## C₅₂H₆₂Si₂ (space group P1̄), pressure: 3 GPa
M05-2X results
calculated Eg (direct): 2.347 eV

## GaAlB2P4 (space group P3m1)
TASK results
calculated Eg (direct): 1.217 eV

## LaAlF₆ (space group Fm3̄m)
DD-RSH-CAM results
calculated Eg (direct): 14.11 eV

## Ba₂MgS₃ (space group P3̄m1)
DD-r²SCANH results
calculated Eg (direct): 3.939 eV